SnPO4 [C2]; r²SCAN; self-trapping energy of the electron polaron: 0.91 eV; depth of the electron polaron state below the conduction band minimum: 2.74 eV; energy level below the CBM of an electron self-trapped on Sn: 2.74 eV
Ti4CoBe3 [R-3m], (10-11) facet; r²SCAN; vacuum work function: 3.88 eV
CuAsF6 [R-3]; r²SCAN+rVV10; calculated density: 4.33 g cm⁻³; atomisation energy per atom: 3.61 eV atom⁻¹
Ti3Re2AlB4 [P6_3/mmc], (10-14) facet; r²SCAN; vacuum work function: 4.22 eV
Ca9W2O9 [P4/nmm]; r²SCAN; E_f: -2.81 eV atom⁻¹
V2TcSi [F-43m], (110) facet; GGA-PBEsol; surface formation energy: 2.47 J/m^2
Fe7Pd3 [C2/m]; r²SCAN; calculated bandgap energy: 0.00 eV
CsHf2N3 [P-3m1], (0001) surface; r²SCAN (remark: may be polar); surface formation energy: 1.81 J/m^2
Ti7CdB12Sb [P3m1]; r²SCAN; E_f: -0.96 eV atom⁻¹
TiFe40Zn7 [P-42m]; r²SCAN; E_f: 0.01 eV atom⁻¹
Sc7IrMo8O32 [P2]; r²SCAN+U; largest atomic magnetic moment: 0.53 μ_B; saturation magnetic polarisation J_s: 0.00 T; energy by which FM order is favored over the best competing order: -3 meV per magnetic atom
MnCoPtAl [P4/nmm]; r²SCAN; largest atomic magnetic moment: 3.51 μ_B; saturation magnetic polarisation J_s: 1.12 T; abs(P(E_F)): 80 %; energy by which FM order is favored over the best competing order: 61.7 meV per magnetic atom